DFT results

When CuLiSi in Pnma is calculated with r2SCAN meta-GGA, the width of the transparency window above the lowest plasmon is 0.00 eV, the width of the photon-energy interval showing hyperbolic behaviour is 0.00 eV, the metric chroma (C*) is 2, the CIE 1976 lightness (L*) is 87, the CIE a* is 0.00 and the yellowness (b*) is 2.
We ran r²SCAN+U on Sr4Cu2O7 in P21/c and found that its r2SCAN+U BTE 4ph share of heat-carrying phonon scattering at room temperature is 7.1 %.
We ran r²SCAN+U on CuLiO$_{2}$ in R$\bar{3}$m and found that its volume is 8.5 A^3/atom.
We ran r²SCAN+U on B$_{2}$NiO$_{6}$Ru in R$\bar{3}$ and found that its shear elastic modulus is 88 GPa and its Young's modulus is 228 GPa.
When the (310) V-phase AlSc$_{2}$Si$_{2}$ surface is calculated with GGA-PBEsol, the work function φ is 3.93 eV.
We ran r2SCAN meta-GGA on SrZnO$_{2}$ (strontium zincate) in I$\bar{4}$m2 and found that its magnetic moment per atom is 0.00 Bohr magnetons per atom.
We ran HSE06 with spin-orbit coupling where it matters, averaged at 300 K, over all directions on NaSbO2 in C2/c and found that its HSE06 mean hole effective mass m$_{h}$* is 1.19 m0.
When LaAgO2 in R-3m is calculated with r²SCANh, the volume is 15.7 A^3/atom.
When Al$_{2}$CTa$_{3}$ in P4$_{1}$32 is calculated with r2SCAN meta-GGA, the shear elastic modulus is 134 GPa and the Young's modulus is 334 GPa.
When K$_{2}$SbTl in Fm$\bar{3}$m is calculated with r²SCAN+rVV10, the magnetic moment per atom is 0.00 Bohr magnetons per atom.
We ran r2SCAN meta-GGA on the (103) ThCr2Si2-type As$_{2}$BaPd$_{2}$ surface and found that its work function φ is 3.43 eV.
When ZrGe2O6 in P-31m (temperature: 300, mass of: Ge, mass: 118.7) is calculated with Boltzmann equation in r²SCAN, with Ge's mass set to 118.7, the share of κ$_{lat}$ due to interband phonon tunnelling at room temperature (r2SCAN, Boltzmann equation, mass substitution on one element) is 2.00 %, the 4-phonon to total scattering rate ratio τ$_{4ph}$⁻¹/τ$_{tot}$⁻¹ for heat-carrying modes with one element's mass rescaled (phonon BTE, r2SCAN, 300 K) is 2.0 %, the κ-weighted median phonon MFP at room temperature with mass substitution on one element (Boltzmann transport, r2SCAN meta-GGA) is 51.4 nm, the lattice thermal conductivity along the a axis at room temperature from the Boltzmann transport equation in r2SCAN with the atomic mass of one element changed is 17.04 W m⁻¹ K⁻¹, the b-direction κ$_{ph}$ at room temperature from the Peierls–Boltzmann equation at the r²SCAN level, with one element assigned a different atomic mass is 17.04 W m⁻¹ K⁻¹ and the lattice thermal conductivity along the c axis at room temperature (BTE, r2SCAN, one element's mass modified) is 15.01 W m⁻¹ K⁻¹.